S1 Sn1 [P4/nmm, #129], (001) slab, 17.2-Å-thick slab by HISS+SOC (remark: doubtful: it includes the strain energy of another functional's geometry) => surface energy -0.20 J/m2
ScTaRuFe [F-43m], (110) surface, 8.7 Å film by DFT (LDA) (remark: doubtful: it includes the strain energy of another functional's geometry) => surface energy 2.58 J/m2
TiSnS3Se [Imm2], (110) surface, 15.1 Å film by optB88-vdW (remark: doubtful: it includes the strain energy of another functional's geometry) => surface energy 0.37 J/m2
Al2 La1 Pd1 Pt1 [P4/nmm, #129], (100) slab, 8.7-Å-thick slab by optB88-vdW (remark: doubtful: it includes the strain energy of another functional's geometry) => surface energy 1.37 J/m2
CoCu2Al3 [P3m1], (11-20) surface, 5.4 Å film by DFT-PBEsol => surface energy 1.61 J/m2
Co5 Fe1 Zr6 [Cmmm, #65], (010) slab, 13.3-Å-thick slab by DFT-PBEsol => surface energy 1.74 J/m2
Cr1 V5 [Cmmm, #65], (100) slab, 10.4-Å-thick slab by DFT (LDA) (remark: doubtful: it includes the strain energy of another functional's geometry) => surface energy 2.97 J/m2
VPt [P4/mmm], (110) surface, 17.0 Å film by DFT-PBEsol => surface energy 2.98 J/m2
In1 Sn2 Te3 [P-3m1, #164], (11-20) slab, 8.8-Å-thick slab by DFT (LDA) (remark: doubtful: it includes the strain energy of another functional's geometry) => surface energy 0.39 J/m2
I3 Rb1 [Pnma, #62], (001) slab, 14.7-Å-thick slab by HISS (remark: doubtful: it includes the strain energy of another functional's geometry) => surface energy 0.06 J/m2
Ba3 C3 N3 Rh1 [P63/m, #176], (0001) slab, 8.6-Å-thick slab by DFT-r2SCAN => surface energy 0.59 J/m2
Al1 Co2 Zr2 [P4/mbm, #127], (100) slab, 3.4-Å-thick slab by r²SCAN+rVV10 => surface energy 2.21 J/m2
URu2Si2 [I4/mmm], (100) surface, 4.1 Å film by DFT (LDA) (remark: not the ground state; doubtful: it includes the strain energy of another functional's geometry) => surface energy 2.44 J/m2
F3 In1 Mn1 [Ama2, #40], (010) slab, 13.5-Å-thick slab by PET-OMat-S (machine-learned potential) (remark: not the ground state) => surface energy 0.11 J/m2
Ag1 Ir3 Sc4 [R-3m, #166], (11-20) slab, 9.1-Å-thick slab by DFT-r2SCAN => surface energy 1.60 J/m2
Ba2 Ga1 Pd1 Rh1 [P4/nmm, #129], (100) slab, 8.9-Å-thick slab by DFT-HSE06 (remark: doubtful: it includes the strain energy of another functional's geometry) => surface energy 0.67 J/m2